Calculated properties

We ran RPBE//rev-vdW-DF2 on an adlayer of atomic Si on Si-terminated hexagonal MoSi2(10-11) (1.07 nm² cell) (remark: not checked against measurements; lies above a mixture of thinner and denser layers in rev-vdW-DF2) and found that its integral formation energy per adsorbate at 13.1 nm⁻², SiH₄(g)/H₂(g) references is 0.10 eV. When adsorbed XeF₂ on clean Cu₂O(111) (coverage 0.81 per nm², reacted: split into Xe (on Cu) and 2 × F (on Cu), 2 Xe-F bonds opened) is calculated with r²SCAN+rVV10 (remark: the gap nearly closes, so it's sensitive to the cell and method; distant slab atoms move, so it may depend on the cell's size; the surface is metastable, as it has a lower form), the nonlocal vdW term of the adsorption energy is -0.25 eV. We ran HSE06 on Ni-doped tetragonal (P42/nmc) Hf₀.₅Zr₀.₅O₂ with Ni on 6.25% of cation sites and compensating vacancies on 3.12% of O sites (stress-free, one quasi-random Hf15Zr15Ni2O62 cell) (remark: the same calculation in r2SCAN+rVV10 missed its lab check; the tetragonal cell is distorted, and is tetragonal only on average) and found that its εr^S (static, mean) is 30.4, its lowest principal static κ at fixed strain is 19.5, its intermediate principal static dielectric constant at constant strain is 29.4 and its largest eigenvalue of the static dielectric tensor at fixed strain is 42.3. When the reaction SiF* → F* + Si* on Ru/Si-terminated CsCl-type RuSi(110) is calculated with RPBE//rev-vdW-DF2 (remark: not checked against measurements), the reaction energy at infinite separation of the adsorbed species is 0.97 eV. We ran rev-vdW-DF2 on the reaction Ru(C2H5)Cp(CO)2(g) + 2 H2(g) → Ru(s) + 7/2 C2H4(g) + 2 CO(g) (remark: this method missed its lab check, putting depositions too far uphill) and found that its ZPE-uncorrected reaction energy (electronic energies only) is 2.55 eV, its ΔG_rxn (200 °C, each gas at 1 bar) is 0.47 eV, its ΔG_rxn (300 °C, each gas at 1 bar) is 0.03 eV and its ΔG_rxn (400 °C, each gas at 1 bar) is -0.40 eV. We ran PBEsol on wurtzite Al0.83Sc0.17N with Lu on 8.33% of the cation sites (stress-free, one quasi-random Al36Sc8Lu4N48 cell, uniform polarization reversal through the layered hexagonal structure) (remark: not checked against measurements) and found that its barrier height for polarization switching is 104.2 meV per formula unit, its energy difference between the reversed and initial states at fixed dopant positions is 3.3 meV per formula unit and its c-axis spontaneous polarization, half the polarization change on switching is 114.7 μC/cm2. We ran r²SCAN+rVV10 on polar orthorhombic (Pca21) Hf₀.₅Zr₀.₅O₂ with Dy on 12.5% of the cation sites and compensating vacancies on 3.12% of the O sites (stress-free, one quasi-random Hf14Zr14Dy4O62 cell, single domain, axis 1 the long one and 3 along the polarization as counted from fluorite) (remark: not checked against measurements) and found that its piezoelectric constant e31 is -0.01 C/m2, its piezoelectric constant e32 is -1.15 C/m2, its piezoelectric constant e15 is 0.23 C/m2 and its piezoelectric constant e24 is 0.74 C/m2. We ran optB88-vdW//rev-vdW-DF2 on CH₃O adlayer on the Rh(211) surface (1.07 nm² cell) (remark: the surface itself rearranges; at best metastable in rev-vdW-DF2) and found that its mean formation energy per adsorbate at 13.1 per nm², referenced to CH₄(g), H₂O(g) and H₂(g) is 1.52 eV. When an H atom (neighbours Zn at 1.61 Å (which has 2 O), In at 1.83 Å (4 O); nearest O at 2.48 and 2.81 Å) at an O vacancy holding one H (charge 0; as H on metal; the missing O was bonded to 2 In and 1 Zn; nearest metals Zn at 1.8 Å, In at 2.1 Å, In at 2.4 Å, Zn at 2.9 Å and Ga at 3.6 Å) in amorphous In-Ga-Zn-O (In:Ga:Zn = 2:1:2) is calculated with LAK on r²SCAN geometries (remark: a learned potential made the glass; this form is never the stable one in HSE06), the s-orbital spin population in the atom's PAW sphere is 0.018 electrons. When the reaction Cu(NMe3)2* + 2 Cl* → Cu vacancy + CuCl2(NMe3)2(g) at a top Cu atom (originally bonded to 4 Cl) on CuCl2(001) (1.67 nm² cell) is calculated with RPBE//r²SCAN+rVV10 (remark: not checked against measurements; a lower magnetic state may exist; a state may be metastable; its electronic state is in doubt), the energy to desorb the etch product is -0.53 eV. We ran ωB97M-V/SMD//B3LYP-D4 with no outer waters on the [Ta(HPO₄)(OH)₃(H₂O)₂] species in an aqueous medium (distorted octahedral, singlet, ligand bound by 1 phosphoryl O, protonated at phosphoryl O; ligand, in any protonation state: phosphate) and found that its Ta IAO atomic charge is 2.02 e, its HPO₄ ligand group charge from intrinsic atomic orbital analysis is -1.29 e, its mean partial charge per coordinated hydroxide in the intrinsic atomic orbital basis is -0.34 e, its ⟨q_IAO⟩ of the H₂O ligands is 0.14 e and its highest IAO charge on any H atom is 0.442 e. We ran ωB97X-D3(BJ) on gaseous BeI⁻ (singlet, anion of: beryllium monoiodide) and found that its E_ZPE is 0.020 eV and its ω_harm is 323 cm⁻¹.